First-principles data

ZnCd2SeTe2 [Cm, #8], Br_Se defect, 1/6 substitution
functional: DFT (LDA)
remark: doubtful: it includes the strain energy of another functional's geometry
energy of substitution: 0.65 eV

Rh4Ru [C2/m, #12], Ru_Rh^0 defect, rhodium-rich, 30 atoms/cell
functional: vdW-DF-C09
remark: doubtful: it includes the strain energy of another functional's geometry
E_form: 0.01 eV